Simulation summary

Crystal	Space group	Functional	E_form [eV atom⁻¹]
In2PAs	P-4m2, no. 115	PET-OMAD-S (machine-learned potential)	-0.2
Cd4SSe2Te	Pmm2	PBEsol	-0.5
TiTaCo2Si2	P21/m, no. 11	PET-OMat-S (machine-learned potential)	-0.8
SiGe7	P3m1, no. 156	PBEsol	0.0